Computed values

orthorhombic calcium chloride [No. 58] by r2SCAN meta-GGA → lattice constant a 6.236 Å, lattice constant b 6.495 Å, lattice constant c 4.157 Å, density 2.189 g/cm³, mean distance to the nearest neighbour 2.745 Å, mean distance from Cl to its 3 nearest neighbours 2.746 Å [measured: a = 6.24, c = 4.2 Å (on the paper's own axes), density = 2.15 g/cm³ (hydrophilite)]
Sc<sub>2</sub>ZrAs<sub>2</sub>SeS [No. 47], superlattice with a 1 + 1 repeat by WC → calculated band gap 0.00 eV
VS<sub>2</sub> (vanadium disulfide), sheet, untwisted bilayer, S over a subsurface S site of the other layer by PBE+D3(BJ) → lattice constant a 3.134 Å, mean distance to the nearest neighbour 2.332 Å, height between the outermost atoms 8.594 Å, spacing of the two layers' centres 5.634 Å
HfTiO4 [Cmmm], 1 + 1 superlattice by GW (G0W0 from PBE) → calculated band gap 3.80 eV [measured: HfTiO4 (orthorhombic, Pbcn): optical gap = 3.42 eV (film, annealed, indirect allowed transition, XPS Hf:Ti 0.38:0.62, optical absorption)]
ZrS2, sheet, two layers, parallel, S over Zr by PBE+D3(BJ) → ionization potential 6.37 eV
VPO<sub>3</sub>, sheet, bilayer, 180° twist, O on top of O by PBE+D3(BJ) (remark: doubtful: the cells may be in different spin or electronic states, so their differences needn't come from the stated change) → lattice constant a 5.001 Å, mean distance to the nearest neighbour 1.692 Å, height between the outermost atoms 8.697 Å
ordered Na<sub>0.5</sub>Li<sub>0.5</sub>Te<sub>0.5</sub>Se<sub>0.5</sub> [No. 156], superlattice with a 4 + 4 repeat by r2SCAN meta-GGA → volume 25.8 Å³ per atom
ordered SrSe<sub>0.5</sub>S<sub>0.5</sub> [No. 123], superlattice with a 3 + 3 repeat by PET-MAD-S 1.6+D3(BJ) (machine-learned potential) → volume 28.7 Å³ per atom
ordered K<sub>0.25</sub>Na<sub>0.25</sub>Li<sub>0.5</sub>Cl<sub>0.5</sub>I<sub>0.5</sub> [No. 160], superlattice with a 1 + 1 repeat by DFT (PBE) → mean electron mass 0.40 electron masses
ZrTi [P-6m2], 3 + 3 superlattice by EAM (force field) → volume 20.6 Å³ per atom
AlZnFe<sub>2</sub>Co<sub>4</sub> [No. 123], superlattice with a 1 + 1 repeat by DFT (PBEsol) → volume 11.1 Å³ per atom
zincblende gallium antimonide [No. 216] by MS2 → volume 28.5 Å³ per atom